First-principles data

[DFT-r2SCAN] amorphous Ga-Zn-O with Ga:Zn = 1:1, O atom (bonded to 2 Ga and 2 Zn; 3.44 Å from the defect) at an O vacancy (charge +2; the missing O was bonded to 1 Ga and 3 Zn; nearest metals Ga at 2.1 Å, Zn at 2.7 Å, Zn at 2.8 Å, Zn at 2.9 Å and Ga at 3.2 Å) (remark: such values missed their lab check; a learned potential made the glass; includes a lasting rearrangement of the glass): ¹⁷O quadrupolar coupling constant C_Q = -1.15 MHz, quadrupole asymmetry parameter η = 0.52
[r²SCAN+rVV10] non-crystalline Nb₂O₅, reaction Nb-O + H2 → Nb-H + H-O of one molecule with one Nb-O bond, at one 1.89 Å bond picked as typical, with the attacked Nb bonded to 7 O, and the leaving O to 2 Nb at an angle of 139° to the bond, in the product (remark: a learned potential made the glass; other bonds change too; reducing the cations instead may be far more favourable; the attacked bond doesn't fully break): leaving-group distance d(Nb–O_lg) at the attacked Nb = 2.13 Å, separation between the Nb under attack and the incoming molecule's attacking H = 1.70 Å, distance between the attacking H of the molecule and the transferred H = 2.11 Å, O(leaving)–H(transferred) distance = 0.98 Å
[HSE06 on r²SCAN geometries] amorphous Ga-Zn-O with Ga:Zn = 2:1, O atom (bonded to 2 Ga and 1 Zn; 3.58 Å from the defect) at an O vacancy (charge 0; the missing O was bonded to 2 Ga and 1 Zn; nearest metals Ga at 1.5 Å, Ga at 1.6 Å, Zn at 3.3 Å, Ga at 3.3 Å and Ga at 3.5 Å) (remark: such values missed their lab check; a learned potential made the glass): ¹⁷O quadrupolar coupling constant C_Q = 5.82 MHz
[HSE06 (partly with r²SCAN force constants) + T-matrix and Boltzmann transport] 4H-carborundum, As at an interstitial site, 4H polytype, charge +5, no free-carrier scattering, 1e20 defects/cm³ (remark: the same calculation in r2SCAN missed its lab check on dopants that give free carriers; the defect's scattering is probably a little low; from a small supercell, whose images affect the defect strongly): average rate of phonon scattering by defects at 2 THz = 0.61 ns⁻¹, average rate of phonon scattering by defects at 3 THz = 3.3 ns⁻¹, average rate of phonon scattering by defects at 4 THz = 12 ns⁻¹, average rate of phonon scattering by defects at 6 THz = 160 ns⁻¹, average rate of phonon scattering by defects at 8 THz = 240 ns⁻¹, average rate of phonon scattering by defects at 12 THz = 250 ns⁻¹
[HSE06 ΔSCF on r²SCAN geometries] zinc-blende GaSb (F-43m), Te on Sb's site, charge +1, atom: Ga with 3 Sb at 2.64 to 2.65 Å and 1 Te at 2.76 Å, 2.8 Å from the defect (remark: such values missed their lab check, which had only other elements; one k-point can split like atoms by about 0.3 eV): binding-energy shift of the Ga 2p photoemission peak from its position in the defect-free material = 0.49 eV
[DFT-PBEsol] bare Rh(111) surface, band of the C-C stretch of CH3 bonded to C (one mode per cell) at the reacting site before the step Et* + H* → C2H6 (earlier: C2H6 dissociates at a bond to H), 1.0 nm² cell (remark: such values missed their lab check in r2SCAN+rVV10): harmonic frequency = 1003 1/cm
[transition-state theory with Eckart tunneling on ωB97M-V//ωB97X-D3(BJ)] the gas-phase silylation SnCl2 + SiH2Cl2 → Sn(SiHCl2)Cl + HCl (remark: not checked against measurements): log10 of the high-pressure-limit rate constant (cm³ molecule⁻¹ s⁻¹) at 100 °C = -34.5, log10 of the high-pressure-limit rate constant (cm³ molecule⁻¹ s⁻¹) at 200 °C = -30.3, log10 of the high-pressure-limit rate constant (cm³ molecule⁻¹ s⁻¹) at 300 °C = -27.5, log10 of the high-pressure-limit rate constant (cm³ molecule⁻¹ s⁻¹) at 400 °C = -25.5
[r²SCAN+rVV10] BCl₃ adsorbed on the bare (111) surface of Si in a (2×2) adatom plus rest-atom reconstruction, coverage 0.65 per nm², intact (remark: at best metastable, as a reacted form is lower in r2SCAN+rVV10): Bader net charge on the adsorbed molecule or its fragments = -1.02 e, adsorption-induced vacuum level shift = 0.76 eV